DFT results

compound, symmetry, case, method, result
aeschynite-type YCrWO6, -, -, r2SCAN+U and HSE06, single-crystal elastic constant C11 294 GPa; single-crystal elastic constant C12 133 GPa; single-crystal elastic constant C13 75.6 GPa; single-crystal elastic constant C22 300 GPa; single-crystal elastic constant C23 114 GPa; single-crystal elastic constant C33 404 GPa
SnSbBS4, P2_1, mobile electrons, HSE06 with spin–orbit coupling, maximum PF/τ at room temperature with a Seebeck coefficient of at least 100 μV/K in magnitude 9.1 ×10¹⁰ W/(m K² s)
Ca3Te2S, P-3m1, at 300 K, r2SCAN+rVV10, lattice contribution to the thermal conductivity parallel to a 4.6 W/(m·K); phonon thermal conductivity along b 4.6 W/(m·K); lattice thermal conductivity along [001] 4.5 W/(m·K)
LiNbWO6, P-421m, holes, r2SCAN with spin–orbit coupling, thermopower S with 1e+18 carriers/cm³ at 900 K 736 μV K⁻¹; thermopower S with 1e+19 carriers/cm³ at 900 K 537 μV K⁻¹; thermopower S with 1e+20 carriers/cm³ at 900 K 339 μV K⁻¹; thermopower S with 1e+21 carriers/cm³ at 900 K 145 μV K⁻¹